DFT results

La3Co2Ge4 (C2/m), (010) surface, 6.2 Å film
functional: r2SCAN meta-GGA
N(E) within ~0.2 eV of EF: 0.762 states/eV per atom